Computed values

orthorhombic Cu6Ag4ZnCd [Amm2]; MACE-MPA-0 (machine-learned potential); formation energy per atom: 0.07 eV/atom